Calculated properties

## polar orthorhombic (Pca21) Hf0.5Zr0.5O2 with Y on 6.25% of the cation sites and Ta on 6.25% of the cation sites, (001) film at 0% biaxial strain, one quasi-random Hf14Zr14Y2Ta2O64 cell, uniform polarization reversal with oxygen crossing the cation planes, through Pbcm
r²SCAN+rVV10 results
remark: this method missed its lab check; real films switch at far lower fields
theoretical intrinsic coercivity from the steepest slope of the polarization-reversal path, forward: 15.9 MV/cm
intrinsic Ec from the steepest slope of the path (backward): 16.0 MV/cm

## polar orthorhombic (Pca21) Hf0.5Zr0.5O2 with Sr on 3.12% of the cation sites and compensating vacancies on 1.56% of the O sites, (111) film at -1% biaxial strain, one quasi-random Zr16Hf15SrO63 cell, uniform polarization reversal with the polar and spacer layers swapping roles
LDA results
remark: the same calculation in r2SCAN+rVV10 missed its lab check; real films switch at far lower fields
theoretical intrinsic coercivity from the steepest slope of the polarization-reversal path, forward: 10.1 MV/cm
intrinsic Ec from the steepest slope of the path (backward): 7.9 MV/cm

## wurtzite-structure AlN with 6.25% cation-site occupancy by zirconium and 2.08% charge-compensating metal-site vacancies, ε = +1% (biaxial), (0001) film, Al44Zr3N48 SQS supercell, collective wurtzite-to-wurtzite inversion via the layered-hexagonal geometry
LDA results
remark: the same calculation in r2SCAN+rVV10 missed its lab check; real films switch at far lower fields
theoretical intrinsic coercivity from the steepest slope of the polarization-reversal path, forward: 24.0 MV/cm
intrinsic Ec from the steepest slope of the path (backward): 24.1 MV/cm

## polar orthorhombic (Pca21) ZrO2 with Zn on 3.12% of the cation sites and Mo on 3.12% of the cation sites, stress-free, one quasi-random Zr30ZnMoO64 cell, uniform polarization reversal with oxygen crossing the cation planes, through Pbcm
r2SCAN results
remark: the same calculation in r2SCAN+rVV10 missed its lab check; real films switch at far lower fields
theoretical intrinsic coercivity from the steepest slope of the polarization-reversal path, forward: 14.2 MV/cm
intrinsic Ec from the steepest slope of the path (backward): 13.9 MV/cm